First-principles data

1. hafnium osmium phosphide HfOsP (P6̄2m, hexagonal): BLYP electronic DOS in a window of about ±0.2 eV centered on the Fermi energy 0.584 states/eV per atom
2. scandium cobalt iron germanide ScCoFeGe₂ (I4̄m2, tetragonal), -1.5% biaxial strain in the (001) plane: DFT (PBEsol) electronic DOS in a window of about ±0.2 eV centered on the Fermi energy 0.725 states/eV per atom, elastic strain energy 4.996 meV per atom, mean in-plane stress (negative in compression) -3.379 GPa
3. lead tin telluride PbSnTe₂ (R3m, rhombohedral): revPBE0 calculated minimum direct band gap 2.029 eV
4. Ti₃Co₂Ga₃ intermetallic (P6̄2m, hexagonal): BLYP electronic DOS in a window of about ±0.2 eV centered on the Fermi energy 0.584 states/eV per atom
5. SrSb (P63/mmc): BLYP V/N 39.9 Å³ per atom
6. molybdenum carbide Mo₃C (Immm, orthorhombic): hybrid DFT (HSE06) electronic DOS in a window of about ±0.2 eV centered on the Fermi energy 0.550 states/eV per atom, mean carrier speed at the Fermi energy 5.336 10⁵ m/s
7. Ti₆CuPd intermetallic (Pm3̄, cubic): DFT (PBEsol) bulk modulus B0 140 GPa
8. LaMo2Si2C (P4/mmm): DFT (LDA) (remark: without LO-TO splitting) highest Γ-point phonon frequency 561 1/cm